- Mo (molybdenum) (Im-3m), self-supporting film (orientation (110), thickness 2.23 nm), 10-atomic-layer-thick film: RPBE on rescaled r2SCAN geometries (remark: this method missed its lab check on elements' work functions) work function 4.39 eV
- amorphous In-Ga-Zn-O (In:Ga:Zn = 2:1:3), O atom (bonded to 2 In and 1 Ga at 1.85 to 2.24 Å), defect-free, melt-quenched sample 2: r2SCAN with semicore states (remark: such values missed their lab check; a learned potential made the glass) quadrupole coupling C_Q of ¹⁷O 4.71 MHz